Computed values

Formula	Symmetry	Theory	Remark	⟨dNN⟩ for Ta [Å]
orthorhombic MgO6TaV	Amm2	PBEsol	doubtful	1.739